| Formula | Symmetry | Case | Theory | Remark | Result |
|---|---|---|---|---|---|
| CsRbF2 | #123 | - | PBEsol | doubtful | hole conductivity effective mass (directional harmonic mean) 2.168 m₀ |
| Al2PAs | #156 | uniaxially strained by +1.5% along [0001] | PBEsol | without LO-TO splitting | highest phonon wavenumber at q = 0 (without LO–TO splitting) 410 cm-1 |